{"formula": "Sc2AuAg3", "sg": "P4mm, no. 99", "case": "Cd incorporated on the Ag sublattice (CdAg) (next to 5 Ag and 5 Sc), 1 out of 12", "xc": "r²SCAN-L", "remark": "doubtful: it includes the strain energy of another functional's geometry", "ΔE_sub [eV]": 0.05}
{"formula": "Ga4NPAs2", "sg": "Amm2, no. 38", "case": "Te incorporated on the As sublattice (TeAs), 1 out of 8", "xc": "DFT-PBEsol", "ΔE_sub [eV]": 0.22}
{"formula": "Pt2Ge", "sg": "P31m, no. 157", "case": "Co incorporated on the Ge sublattice (CoGe) (site 1 of 2), 1 out of 9", "xc": "DFT (r2SCAN)", "remark": "doubtful", "ΔE_sub [eV]": 1.75}
{"formula": "LiBa5Nb4O15", "sg": "R-3m, no. 166", "case": "F incorporated on the O sublattice (FO) (site 1 of 3), 1 out of 15", "xc": "SevenNet-0 (machine-learned potential)", "ΔE_sub [eV]": 0.34}